DFT results

rhombohedral KSbS2 (space group R-3m, No. 166); r2SCAN; CBM effective mass 0.26 m₀
tetragonal LaLuGa2O6 (space group P4/mmm, No. 123); PBE; CBM effective mass 0.61 m₀